Calculated properties

homogeneous gas-phase protolytic reaction between ZnCl₂ and HI producing ZnClI and HCl / CCSD(T)//ωB97X-D3(BJ) / reaction enthalpy at 298 K: -22.8 kJ/mol
gas-phase reaction IrHBr2 → IrBr + HBr / ωB97M-V//PBE0-D3(BJ) (remark: not checked against measurements; spin-orbit coupling is treated only roughly) / reaction enthalpy at 298 K: 232.6 kJ/mol / Gibbs energy of reaction at 298 K and 1 bar: 195 kJ/mol / Gibbs energy of reaction at 500 K and 1 bar: 168 kJ/mol / Gibbs energy of reaction at 700 K and 1 bar: 142 kJ/mol
gas-phase reaction Ir(EtCp)(cod) → Ir(cyclo[C(CH2)CHCHCHCH])(cod) + CH3, cod: 1,5-cyclooctadiene / r2SCAN-D4//PBE0-D3(BJ) (remark: not checked against measurements) / reaction enthalpy at 298 K: 295.5 kJ/mol
vapor-phase conversion of Co(CO)₂(NO) into Co(C₂H₅)I(CO)₂(NO) via CH₃CH₂I oxidative addition / PBE0-D3(BJ)//ωB97X-D3(BJ) (remark: the same calculation in ωB97M-V missed its lab check on transition metals' reaction enthalpies; spin-contaminated; the path may end in a higher isomer of the product) / reaction enthalpy at 298 K: -46.2 kJ/mol